First-principles data

HSE12 gives a (110)-oriented surface of Pt₃Ni (No. 47) (slab thickness = 8.8 Å) a net spin moment of 0.64 μ_B/atom.